Calculated properties

## Mn at the bcc Mo Σ11 (332)[1-10] symmetric tilt boundary, one impurity atom per 0.93 nm²
DFT (PBEsol) results
remark: only its sign in r2SCAN was checked against measurements
Rice-Wang change in the work of separation per solute atom (negative if embrittling) (solute at its most stable site on either fracture surface): 0.28 eV

## H interstitial at the Σ5 (310)/[001] symmetric tilt GB in NiSi2 (fluorite structure), one impurity atom per 0.92 nm²
RPBE results
remark: not checked against measurements; the fracture surfaces are metastable; the cut leaves faces that lie above the crystal's plain ones
Rice-Wang change in the work of separation per solute atom (negative if embrittling) (solute at its most stable site on either fracture surface): -1.00 eV